formula, case, functional, deformation energy of the surface [eV], deformation energy of the adsorbate [eV], interaction energy of the deformed adsorbate and surface [eV], nonlocal dispersion term of the adsorption energy [eV]
aniline adsorbed on α-quartz SiO2(0001) with 9.7 geminal silanols per nm², "coverage 0.70 per nm², intact", r2SCAN+rVV10, 0.32, 0.05, -1.04, -0.27